We ran r2SCAN meta-GGA on oxygen vacancy in amorphous gallium–zinc oxide (Ga:Zn atomic ratio 5:1) (174-atom sample no. 4, Fermi level at the conduction band minimum, against ½O2) (remark: a learned potential made the glass; not checked against measurements) and found that its ΔEf(min) + ΔEm(long-range) for charge state +2 is 5.04 eV.

We ran binary-encounter-Bethe (BEB) theory on Hartree-Fock orbitals with an ωB97M-V threshold on gaseous SnEtCl2 (name: dichloro(ethyl)tin) (remark: not checked against measurements) and found that its peak electron-impact TICS is 15.4 Å² and its electron energy at the ionization cross section maximum is 68 eV.

We ran B2GP-PLYP-D3(BJ)//ωB97X-D3(BJ) on dissociative electron attachment to gas-phase SbOCl2 yielding SbOCl⁻ + Cl (remark: not checked against measurements) and found that its thermodynamic threshold energy at 0 K is -0.37 eV.

We ran LAK on r²SCAN geometries on an O atom (neighbours Zn at 1.94 Å (which has 4 O), In at 2.09 Å (5 O), Zn at 2.10 Å (4 O), In at 2.23 Å (5 O); 2.66 Å from the defect) at interstitial H (charge 0; as H on metal; nearest metals Zn at 1.8 Å, Ga at 3.1 Å, Zn at 3.2 Å, In at 3.2 Å and In at 3.3 Å) in low-density a-InGaZnO4 (ρ = 5.24 g/cm³) (remark: a learned potential made the glass; this form is never the stable one in HSE06) and found that its Ns↑ − Ns↓ in the atom's PAW sphere is 0.002 electrons and its p-projected spin density integrated over the atomic PAW sphere is 0.047 electrons.